First-principles data

r2SCAN on HSE06 geometries run on zircon-type hafnium silicate, hydrogen interstitial adjacent to hafnium-site yttrium, charge -1, spin 1/2, about C1 symmetry, nucleus: O with 1 Si at 1.63 Å, 1 Hf at 2.09 Å and 1 Y at 2.41 Å, 1.9 Å from the atom with the most spin (remark: this charge is never the stable one) finished: oxygen-17 quadrupole coupling constant (QCC) = -3.05 MHz, N↑ − N↓ in the atom's Voronoi cell = 0.141 electrons
r2SCAN+rVV10 run on a shorted capacitor of wurtzite Al0.67Sc0.33N (0001) between Pt(111) electrodes, 8 cation planes thick, ordered alloy with zigzag chains of the rarer cation, fcc Pt strained to fit the film, abrupt single-domain model, with Ga in place of all the outermost cations at its top interface, polarized away from the top interface (remark: the same calculation in HSE06 missed its lab check) finished: electron barrier Φ_e at the interface with negative bound polarization charge = 1.63 eV, electron Schottky barrier height with polarization pointing toward the interface = 2.22 eV, E_F − E_V at the interface that the polarisation points away from = 1.72 eV, hole Schottky barrier height with polarization pointing toward the interface = 1.13 eV
PBE0-D3(BJ)//ωB97X-D3(BJ) run on gas-phase dissociation SbMe2Ph → SbMePh + CH3 (remark: not checked against measurements) finished: bond dissociation energy D_0 = 2.40 eV
r2SCAN+rVV10 run on a 6-atom Fe cluster on bare β-Si3N4(0001), lowest flat-lying form (remark: its magnetic state differs between methods; the surface is metastable, as it has a lower form; the flat form isn't level) finished: minimum Fe–Fe distance within the cluster = 2.40 angstrom, shortest adsorbate–N(surface) distance = 1.92 angstrom, Σq_Bader over the cluster atoms = 3.31 e, cluster net spin magnetic moment from Hirshfeld analysis = 19.6 μB, E_adh (vs. isolated cluster at its as-adsorbed geometry, positive if bound) = 18.63 eV
PBEsol on HSE06 geometries run on BN (boron nitride) (space group F4̄3m, no. 216), boron vacancy adjacent to boron-site silicon, charge -1, spin 1/2, about Cs symmetry, nucleus: N with 3 B at 1.47 to 1.48 Å, 2.8 Å from the atom with the most spin, mean of 2 alike finished: ¹⁴N isotropic hyperfine coupling constant = 7.87 MHz, axial part b of the ¹⁴N hyperfine interaction (A∥ = a_iso + 2b) = 4.62 MHz, ¹⁴N quadrupole coupling constant e²qQ/h = -2.38 MHz, N↑ − N↓ in the atom's Voronoi cell = 0.090 electrons
r2SCAN on HSE06 geometries run on A-lanthanum oxide, lanthanum-site cobalt, charge -2, spin 1, about C1 symmetry, nucleus: La with 7 O at 2.36 to 2.74 Å and 1 Co at 3.08 Å, 3.08 Å from the atom with the most spin finished: N↑ − N↓ in the atom's Voronoi cell = -0.014 electrons
rev-vdW-DF2 run on Ni(cyclo[C(CHCH3)CHCHCHCH]) adsorbed on Ni/Si-terminated NiSi(010) (axes b < a < c) (remark: a bond is so stretched that an adsorbate may be little more than its pieces) finished: d(Ni_ads–Si_surf), shortest = 2.18 angstrom, shortest bond from adsorbate Ni to surface Ni = 2.40 angstrom, d(C_ads–Si_surf), shortest = 1.94 angstrom, d(C_ads–Ni_surf), shortest = 2.17 angstrom, longest C–C bond in the adsorbed species = 1.55 angstrom
RPBE//rev-vdW-DF2 run on SiI adsorbed on Si/Ti-terminated C54-TiSi2(131) (axes a < b < c) (remark: the same calculation in rev-vdW-DF2 missed its lab check; some starts fell apart, so it may be short-lived) finished: formation energy taking SiH₄(g), HI(g) and H₂(g) as reference states = -1.73 eV